At the r2SCAN+rVV10//rev-vdW-DF2 level, monoclinic molybdenum oxytrichloride (P2_1/c, No. 14) (remark: not checked against measurements; has imaginary modes; open d shells are described poorly without a U) shows a harmonic-approximation Gibbs energy of formation, T = 200 °C, references solid Mo, p(O2) = 1 bar and p(Cl2) = 1 bar of -1.106 eV/atom, a harmonic-approximation Gibbs energy of formation, T = 300 °C, references solid Mo, p(O2) = 1 bar and p(Cl2) = 1 bar of -1.045 eV/atom and a harmonic-approximation Gibbs energy of formation, T = 400 °C, references solid Mo, p(O2) = 1 bar and p(Cl2) = 1 bar of -0.985 eV/atom. At the r2SCAN+rVV10//rev-vdW-DF2 level, Mo2N (I41/amd) (remark: not checked against measurements; has imaginary modes) shows a ΔG_f(200 °C) from Mo(s) and N2(g, 1 bar), harmonic approximation of -0.249 eV/atom, a ΔG_f(300 °C) from Mo(s) and N2(g, 1 bar), harmonic approximation of -0.224 eV/atom and a ΔG_f(400 °C) from Mo(s) and N2(g, 1 bar), harmonic approximation of -0.199 eV/atom. At the r2SCAN+rVV10//rev-vdW-DF2 level, monoclinic Nb7P4 (C2/m, No. 12) (remark: not checked against measurements) shows a formation free energy at 200 °C with harmonic phonons, referenced to solid Nb and black phosphorus of -0.962 eV/atom, a formation free energy at 300 °C with harmonic phonons, referenced to solid Nb and black phosphorus of -0.956 eV/atom and a formation free energy at 400 °C with harmonic phonons, referenced to solid Nb and black phosphorus of -0.950 eV/atom. At the rev-vdW-DF2 level, rhombohedral nickel carbide (R-3c, No. 167) (remark: not checked against measurements) shows a harmonic formation free energy at 200 °C of 0.015 eV/atom, a harmonic formation free energy at 300 °C of 0.012 eV/atom and a harmonic formation free energy at 400 °C of 0.009 eV/atom. According to RPBE//rev-vdW-DF2, hexagonal Ni5P2 (P6_3cm, No. 185) (remark: not checked against measurements; has imaginary modes) has a formation free energy at 200 °C with harmonic phonons, referenced to solid Ni and black phosphorus of -0.449 eV/atom, a formation free energy at 300 °C with harmonic phonons, referenced to solid Ni and black phosphorus of -0.451 eV/atom and a formation free energy at 400 °C with harmonic phonons, referenced to solid Ni and black phosphorus of -0.454 eV/atom. According to r2SCAN+rVV10//rev-vdW-DF2, fluorite-type scandium dihydride (Fm-3m, No. 225) (remark: not checked against measurements; counts from a magnetic state of an element, which rev-vdW-DF2 finds nonmagnetic) has a ΔG_f(200 °C) from Sc(s) and H2(g, 1 bar), harmonic approximation of -0.538 eV/atom, a ΔG_f(300 °C) from Sc(s) and H2(g, 1 bar), harmonic approximation of -0.488 eV/atom and a ΔG_f(400 °C) from Sc(s) and H2(g, 1 bar), harmonic approximation of -0.439 eV/atom. According to rev-vdW-DF2, C40 vanadium disilicide (P6_222, No. 180) (remark: not checked against measurements) has a harmonic formation free energy at 200 °C of -0.419 eV/atom, a harmonic formation free energy at 300 °C of -0.414 eV/atom and a harmonic formation free energy at 400 °C of -0.410 eV/atom. At the optB88-vdW//rev-vdW-DF2 level, AlB2-type hafnium diboride (P6/mmm, No. 191) (remark: not checked against measurements) shows a harmonic formation free energy at 200 °C of -0.977 eV/atom, a harmonic formation free energy at 300 °C of -0.974 eV/atom and a harmonic formation free energy at 400 °C of -0.970 eV/atom. According to optB88-vdW//rev-vdW-DF2, rocksalt scandium phosphide (remark: not checked against measurements) has a formation free energy at 200 °C with harmonic phonons, referenced to solid Sc and black phosphorus of -1.589 eV/atom, a formation free energy at 300 °C with harmonic phonons, referenced to solid Sc and black phosphorus of -1.584 eV/atom and a formation free energy at 400 °C with harmonic phonons, referenced to solid Sc and black phosphorus of -1.579 eV/atom. At the optB88-vdW//rev-vdW-DF2 level, rhodium sesquioxide(II) (remark: not checked against measurements) shows a ΔG_f(200 °C) from Rh(s) and O2(g, 1 bar), harmonic approximation of -0.603 eV/atom, a ΔG_f(300 °C) from Rh(s) and O2(g, 1 bar), harmonic approximation of -0.544 eV/atom and a ΔG_f(400 °C) from Rh(s) and O2(g, 1 bar), harmonic approximation of -0.484 eV/atom. According to rev-vdW-DF2, pyrite platinum diphosphide (remark: not checked against measurements) has a formation free energy at 200 °C with harmonic phonons, referenced to solid Pt and black phosphorus of -0.673 eV/atom, a formation free energy at 300 °C with harmonic phonons, referenced to solid Pt and black phosphorus of -0.665 eV/atom and a formation free energy at 400 °C with harmonic phonons, referenced to solid Pt and black phosphorus of -0.656 eV/atom. According to rev-vdW-DF2, tetragonal Mo2B (I4/mcm) (remark: not checked against measurements) has a harmonic formation free energy at 200 °C of -0.338 eV/atom, a harmonic formation free energy at 300 °C of -0.340 eV/atom and a harmonic formation free energy at 400 °C of -0.342 eV/atom. At the r2SCAN+rVV10//rev-vdW-DF2 level, rhombohedral zirconium dibromide (R-3, No. 148) (remark: not checked against measurements; has imaginary modes; open d shells are described poorly without a U) shows a ΔG_f(200 °C) from Zr(s) and Br2(g, 1 bar), harmonic approximation of -1.385 eV/atom, a ΔG_f(300 °C) from Zr(s) and Br2(g, 1 bar), harmonic approximation of -1.332 eV/atom and a ΔG_f(400 °C) from Zr(s) and Br2(g, 1 bar), harmonic approximation of -1.280 eV/atom. At the optB88-vdW//rev-vdW-DF2 level, B2 ZnSc (Pm-3m, No. 221) (remark: not checked against measurements) shows a harmonic formation free energy at 200 °C of -0.402 eV/atom, a harmonic formation free energy at 300 °C of -0.399 eV/atom and a harmonic formation free energy at 400 °C of -0.396 eV/atom. At the optB88-vdW//rev-vdW-DF2 level, hcp MoH (remark: not checked against measurements) shows a ΔG_f(200 °C) from Mo(s) and H2(g, 1 bar), harmonic approximation of 0.179 eV/atom, a ΔG_f(300 °C) from Mo(s) and H2(g, 1 bar), harmonic approximation of 0.212 eV/atom and a ΔG_f(400 °C) from Mo(s) and H2(g, 1 bar), harmonic approximation of 0.244 eV/atom. At the optB88-vdW//rev-vdW-DF2 level, rock-salt TiC (Fm-3m) (remark: not checked against measurements) shows a harmonic formation free energy at 200 °C of -0.933 eV/atom, a harmonic formation free energy at 300 °C of -0.929 eV/atom and a harmonic formation free energy at 400 °C of -0.924 eV/atom. According to rev-vdW-DF2, monoclinic copper diphosphide (P2_1/c, No. 14) (remark: not checked against measurements) has a formation free energy at 200 °C with harmonic phonons, referenced to solid Cu and black phosphorus of -0.127 eV/atom, a formation free energy at 300 °C with harmonic phonons, referenced to solid Cu and black phosphorus of -0.126 eV/atom and a formation free energy at 400 °C with harmonic phonons, referenced to solid Cu and black phosphorus of -0.126 eV/atom. At the r2SCAN+rVV10//rev-vdW-DF2 level, cubic zirconium dodecaboride (Fm-3m, No. 225) (remark: not checked against measurements) shows a harmonic formation free energy at 200 °C of -0.245 eV/atom, a harmonic formation free energy at 300 °C of -0.246 eV/atom and a harmonic formation free energy at 400 °C of -0.248 eV/atom. According to optB88-vdW//rev-vdW-DF2, Ni3P (I-4) (remark: not checked against measurements) has a formation free energy at 200 °C with harmonic phonons, referenced to solid Ni and black phosphorus of -0.401 eV/atom, a formation free energy at 300 °C with harmonic phonons, referenced to solid Ni and black phosphorus of -0.402 eV/atom and a formation free energy at 400 °C with harmonic phonons, referenced to solid Ni and black phosphorus of -0.403 eV/atom. According to optB88-vdW//rev-vdW-DF2, NbO (Pm-3m) (remark: not checked against measurements; has imaginary modes) has a ΔG_f(200 °C) from Nb(s) and O2(g, 1 bar), harmonic approximation of -1.999 eV/atom, a ΔG_f(300 °C) from Nb(s) and O2(g, 1 bar), harmonic approximation of -1.952 eV/atom and a ΔG_f(400 °C) from Nb(s) and O2(g, 1 bar), harmonic approximation of -1.905 eV/atom. At the RPBE//rev-vdW-DF2 level, Rh7B3 (P63mc) (remark: not checked against measurements) shows a harmonic formation free energy at 200 °C of -0.286 eV/atom, a harmonic formation free energy at 300 °C of -0.292 eV/atom and a harmonic formation free energy at 400 °C of -0.297 eV/atom. According to r2SCAN+rVV10//rev-vdW-DF2, tetragonal Ir3Si (I4/mcm, No. 140) (remark: not checked against measurements) has a harmonic formation free energy at 200 °C of -0.397 eV/atom, a harmonic formation free energy at 300 °C of -0.397 eV/atom and a harmonic formation free energy at 400 °C of -0.397 eV/atom.